| crystal | case | functional | remark | result |
|---|---|---|---|---|
| wurtzite Al0.75Sc0.25N doped with 8.33% Y on the cation sites | (0001) epitaxial film, biaxial strain of -2%, alloy modelled by one Al32Sc12Y4N48 SQS, spatially uniform P reversal passing through hexagonal BN-like layers | DFT (r2SCAN) | - | spontaneous polarisation along c, taken as half the switched charge 121.2 μC cm⁻² |
| ZnO (wurtzite, P6_3mc) | (0001) thin film, in-plane biaxial strain +3%, homogeneous ferroelectric switching along the path through the planar h-BN-like configuration | r2SCAN+rVV10 | - | spontaneous polarisation along c, taken as half the switched charge 72.1 μC cm⁻²; average anion displacement during polarization switching, measured against the cations 1.034 angstrom; Z* of an anion averaged over its travel -2.09 e |
| cation-deficient wurtzite Ga0.75Sc0.25N with 2.08% of cation sites vacant to compensate O on 6.25% of anion sites | zero pressure, single Ga35Sc12N45O3 SQS realization, uniform (no nucleation or domain walls) switching through the layered hexagonal structure | r2SCAN+rVV10 | - | spontaneous polarisation along c, taken as half the switched charge 117.2 μC cm⁻²; average anion displacement during polarization switching, measured against the cations 1.206 angstrom; Z* of an anion averaged over its travel -2.91 e |
| wurtzite AlN with Mg on 2.08% of the cation sites and O on 2.08% of the anion sites | stress-free, one quasi-random Al47MgN47O cell, uniform polarization reversal through the layered hexagonal structure | DFT (r2SCAN) | - | spontaneous polarisation along c, taken as half the switched charge 133.1 μC cm⁻² |
| wurtzite GaN with Y on 41.7% of the cation sites | stress-free, one quasi-random Ga28Y20N48 cell, uniform polarization reversal through the layered hexagonal structure | DFT-LDA | - | spontaneous polarisation along c, taken as half the switched charge 101.1 μC cm⁻² |
| wurtzite AlN doped with 16.7% Gd on the cation sites | (0001) epitaxial film, biaxial strain of -1%, alloy modelled by one Al40Gd8N48 SQS, spatially uniform P reversal passing through hexagonal BN-like layers | r2SCAN+rVV10 | - | spontaneous polarisation along c, taken as half the switched charge 126.4 μC cm⁻²; average anion displacement during polarization switching, measured against the cations 1.217 angstrom; Z* of an anion averaged over its travel -2.95 e |
| wurtzite GaN doped with 16.7% Gd on the cation sites | (0001) epitaxial film, biaxial strain of +1%, alloy modelled by one Ga40Gd8N48 SQS, spatially uniform P reversal passing through hexagonal BN-like layers | DFT (r2SCAN) | - | spontaneous polarisation along c, taken as half the switched charge 116.0 μC cm⁻² |
| wurtzite Al0.67Sc0.33N doped with 8.33% Ga on the cation sites | (0001) epitaxial film, biaxial strain of -3%, alloy modelled by one Al28Sc16Ga4N48 SQS, spatially uniform P reversal passing through hexagonal BN-like layers | DFT (r2SCAN) | - | spontaneous polarisation along c, taken as half the switched charge 129.6 μC cm⁻² |
| wz-GaN:Sc (41.7 at.% of cations) with Sc in unbroken [0001] columns | zero stress, Ga28Sc20N48 supercell, homogeneous polarization switching via the layered hexagonal phase | r2SCAN+rVV10 | - | spontaneous polarisation along c, taken as half the switched charge 110.2 μC cm⁻²; average anion displacement during polarization switching, measured against the cations 1.125 angstrom; Z* of an anion averaged over its travel -3.04 e |
| wurtzite GaN doped with 33.3% Y on the cation sites | (0001) epitaxial film, biaxial strain of +3%, alloy modelled by one Ga32Y16N48 SQS, spatially uniform P reversal passing through hexagonal BN-like layers | DFT (r2SCAN) | - | spontaneous polarisation along c, taken as half the switched charge 90.9 μC cm⁻² |
| wurtzite ZnO doped with 33.3% Mg on the cation sites | (0001) epitaxial film, biaxial strain of 0%, alloy modelled by one Zn32Mg16O48 SQS, spatially uniform P reversal passing through hexagonal BN-like layers | DFT (r2SCAN) | - | spontaneous polarisation along c, taken as half the switched charge 82.2 μC cm⁻² |
| wurtzite Al0.83Sc0.17N doped with 16.7% Y on the cation sites | zero pressure, single Al32Sc8Y8N48 SQS realization, uniform (no nucleation or domain walls) switching through the layered hexagonal structure | DFT (PBEsol) | - | spontaneous polarisation along c, taken as half the switched charge 106.1 μC cm⁻² |
| wurtzite Al0.75Sc0.25N with Ga on 8.33% of the cation sites | (0001) film at +3% biaxial strain, one quasi-random Al32Sc12Ga4N48 cell, uniform polarization reversal through the layered hexagonal structure | r2SCAN+rVV10 | - | spontaneous polarisation along c, taken as half the switched charge 98.7 μC cm⁻²; average anion displacement during polarization switching, measured against the cations 0.918 angstrom; Z* of an anion averaged over its travel -3.11 e |
| wurtzite AlN doped with 8.33% Sc on the cation sites | (0001) epitaxial film, biaxial strain of +1%, alloy modelled by one Al44Sc4N48 SQS, spatially uniform P reversal passing through hexagonal BN-like layers | DFT-LDA | - | spontaneous polarisation along c, taken as half the switched charge 124.6 μC cm⁻² |
| wurtzite Al0.75Sc0.25N with B on 8.33% of the cation sites | (0001) film at -2% biaxial strain, one quasi-random Al32Sc12B4N48 cell, uniform polarization reversal through the layered hexagonal structure | DFT (r2SCAN) | - | spontaneous polarisation along c, taken as half the switched charge 129.7 μC cm⁻² |
| wurtzite GaN with Zn on 12.5% of the cation sites and compensating vacancies on 4.17% of the N sites | stress-free, one quasi-random Ga42Zn6N46 cell, uniform polarization reversal through the layered hexagonal structure | DFT (r2SCAN) | - | spontaneous polarisation along c, taken as half the switched charge 124.5 μC cm⁻² |
| wurtzite AlN doped with 4.17% Y on the cation sites | zero pressure, single Al46Y2N48 SQS realization, uniform (no nucleation or domain walls) switching through the layered hexagonal structure | DFT-LDA | - | spontaneous polarisation along c, taken as half the switched charge 132.5 μC cm⁻² |
| wurtzite ZnO doped with 16.7% Mg on the cation sites | zero pressure, single Zn40Mg8O48 SQS realization, uniform (no nucleation or domain walls) switching through the layered hexagonal structure | r2SCAN+rVV10 | - | spontaneous polarisation along c, taken as half the switched charge 84.1 μC cm⁻²; average anion displacement during polarization switching, measured against the cations 1.230 angstrom; Z* of an anion averaged over its travel -2.00 e |
| wurtzite Ga0.75Sc0.25N with Gd on 2.08% of the cation sites | stress-free, one quasi-random Ga35Sc12GdN48 cell, uniform polarization reversal through the layered hexagonal structure | DFT-LDA | - | spontaneous polarisation along c, taken as half the switched charge 122.1 μC cm⁻² |
| wurtzite GaN doped with 16.7% Sc on the cation sites | zero pressure, single Ga40Sc8N48 SQS realization, uniform (no nucleation or domain walls) switching through the layered hexagonal structure | DFT (r2SCAN) | - | spontaneous polarisation along c, taken as half the switched charge 125.7 μC cm⁻² |
| wurtzite GaN doped with 4.17% B on the cation sites | (0001) epitaxial film, biaxial strain of +2%, alloy modelled by one Ga46B2N48 SQS, spatially uniform P reversal passing through hexagonal BN-like layers | DFT (PBEsol) | - | spontaneous polarisation along c, taken as half the switched charge 128.8 μC cm⁻² |
| wurtzite AlN with Sc on 29.2% of the cation sites | stress-free, one quasi-random Al34Sc14N48 cell, uniform polarization reversal through the layered hexagonal structure | r2SCAN+rVV10 | - | spontaneous polarisation along c, taken as half the switched charge 114.4 μC cm⁻²; average anion displacement during polarization switching, measured against the cations 1.079 angstrom; Z* of an anion averaged over its travel -3.01 e |
| B-doped wurtzite AlN with B on 25% of cation sites, filling adjacent (0001) planes one after another | zero stress, Al36B12N48 supercell, homogeneous polarization switching via the layered hexagonal phase | DFT-LDA | - | spontaneous polarisation along c, taken as half the switched charge 149.5 μC cm⁻² |
| noncentrosymmetric orthorhombic Pca2₁ polymorph of Hf0.5Zr0.5O2 | (111) epitaxial film, biaxial strain of 0%, alloy modelled by one Hf16Zr16O64 SQS, spatially uniform switching where the spacer layers turn polar and the polar layers turn into spacers | DFT (r2SCAN) | not checked against measurements | spontaneous polarisation along c, taken as half the switched charge 51.9 μC cm⁻² |
| wurtzite ZnO doped with 58.3% Mg on the cation sites | zero pressure, single Mg28Zn20O48 SQS realization, uniform (no nucleation or domain walls) switching through the layered hexagonal structure | DFT (PBEsol) | - | spontaneous polarisation along c, taken as half the switched charge 79.5 μC cm⁻² |
| wurtzite Al0.75Sc0.25N doped with 16.7% Y on the cation sites | (0001) epitaxial film, biaxial strain of +2%, alloy modelled by one Al28Sc12Y8N48 SQS, spatially uniform P reversal passing through hexagonal BN-like layers | r2SCAN+rVV10 | - | spontaneous polarisation along c, taken as half the switched charge 85.9 μC cm⁻²; average anion displacement during polarization switching, measured against the cations 0.861 angstrom; Z* of an anion averaged over its travel -3.10 e |
| wurtzite AlN doped with 25% Gd on the cation sites | zero pressure, single Al36Gd12N48 SQS realization, uniform (no nucleation or domain walls) switching through the layered hexagonal structure | DFT (PBEsol) | - | spontaneous polarisation along c, taken as half the switched charge 113.0 μC cm⁻² |
| wurtzite AlN doped with 41.7% Sc on the cation sites | (0001) epitaxial film, biaxial strain of +3%, alloy modelled by one Al28Sc20N48 SQS, spatially uniform P reversal passing through hexagonal BN-like layers | DFT (r2SCAN) | - | spontaneous polarisation along c, taken as half the switched charge 74.6 μC cm⁻² |
| wurtzite AlN doped with 2.08% B on the cation sites | zero pressure, single Al47BN48 SQS realization, uniform (no nucleation or domain walls) switching through the layered hexagonal structure | DFT (r2SCAN) | - | spontaneous polarisation along c, taken as half the switched charge 135.8 μC cm⁻² |
| wurtzite Al0.83Sc0.17N with Gd on 2.08% of the cation sites | stress-free, one quasi-random Al39Sc8GdN48 cell, uniform polarization reversal through the layered hexagonal structure | DFT-LDA | - | spontaneous polarisation along c, taken as half the switched charge 123.1 μC cm⁻² |
| polar orthorhombic (Pca21) HfO2 with Y on 6.25% of the cation sites and compensating vacancies on 1.56% of the O sites, with the dopants filling adjacent cation planes in turn, normal to the polar phase's b axis | stress-free, Hf30Y2O63 cell, uniform polarization reversal through the tetragonal structure | DFT (PBEsol) | - | spontaneous polarisation along c, taken as half the switched charge 49.6 μC cm⁻² |
| wurtzite GaN doped with 8.33% Sc on the cation sites | (0001) epitaxial film, biaxial strain of 0%, alloy modelled by one Ga44Sc4N48 SQS, spatially uniform P reversal passing through hexagonal BN-like layers | DFT (PBEsol) | - | spontaneous polarisation along c, taken as half the switched charge 130.1 μC cm⁻² |